Simulation summary

formula & space group & case & functional & result & expt. \\
\hline
Sc4AsPS2 & P2/m & - & r²SCAN & nearest neighbours (Sc–P) 2.61 Å; nearest neighbours (Sc–S) 2.65 Å; nearest neighbours (Sc–As) 2.66 Å & - \\
perovskite GdMnO3 & - & - & r2SCAN+U & bulk over shear modulus 2.20; longitudinal sound speed 5.98 km/s; transverse sound speed 3.19 km/s; mean sound speed 3.56 km/s; Debye temperature 467 K; minimum lattice thermal conductivity 1.3 W/(m K) & Debye temperature = 474 K (calorimetric, approximate, from low-temperature specific heat) \\
orthorhombic Ba2CeCdS5 & Cmc21, No. 36 & - & r2SCAN+rVV10 & electron mass (along a) 15 m_e & - \\
tetragonal Sr2Ti2SbAsOF2 & I4mm, No. 107 & - & r2SCAN shifted to the HSE06 gap & computed onset above band gap 0.18 eV; onset of direct absorption at 10 per μm 0.60 eV; direct absorption at 589 nm 17 per μm; efficiency of an ideal solar cell 0.5 μm thick by direct absorption 6.1 % & - \\
NbTe3 & P21/m & - & r2SCAN+rVV10 & interband ε2 (0.5 eV) 30; interband ε2 (0.75 eV) 17; interband ε2 (1 eV) 11; interband ε2 (1.25 eV) 9.4; interband ε2 (1.5 eV) 9.6; interband ε2 (2 eV) 10 & - \\
orthorhombic Ba2Sb2As & Immm, No. 71 & Mössbauer signal from 121Sb nuclei & r2SCAN+rVV10 & isomer shift against InSb (Sb) -0.87 mm/s; quadrupole coupling (Sb) 17.35 mm/s; field gradient Vzz (Sb) -39.6 ×10²¹ V/m²; field gradient's asymmetry (Sb) 0.70 & - \\
hexagonal CdTe & P63/m, No. 176 & - & r2SCAN + spin-orbit coupling & r2SCAN gap with the coupling 1.19 eV & CdTe (F-43m): band gap = 1.45 eV (bulk) \\
Ta8Pt & Fmmm & - & r²SCAN & shear modulus 69.1 GPa; Young's modulus 187 GPa; Poisson ratio 0.36; density 17.2 g/cm³; hydrostatic bulk modulus 216 GPa; universal anisotropy index 0.22 & - \\